Computed values

Task: estimate the LDA result for tetragonal dimolybdenum nitride (uniaxially strained by +2% along [001]).
Answer: density of states within about 0.2 eV of the Fermi level 0.663 states/eV per atom, energy relative to the unstrained cell 4.435 meV/atom and uniaxial stress, positive in tension 6.452 GPa

Task: estimate the LDA result for PbGe (I-4m2).
Answer: density of states within about 0.2 eV of the Fermi level 0.460 states/eV per atom and mean Fermi velocity 12.41 10⁵ m/s

Q: What does PBE give for Fe2Co4InSi (R-3m) (under biaxial strain of +2% in the (0001) plane) (remark: doubtful)?
A: The density of states within about 0.2 eV of the Fermi level is 0.389 states/eV per atom and the spin polarisation near the Fermi level is -3.39 %.

Q: What does LDA give for FeCo3PdNi3 (P-4m2) (uniaxially strained by +2.4% along [001])?
A: The density of states within about 0.2 eV of the Fermi level is 1.176 states/eV per atom, the spin polarisation near the Fermi level is -65.84 % and the largest spin moment on one atom is 2.521 μB.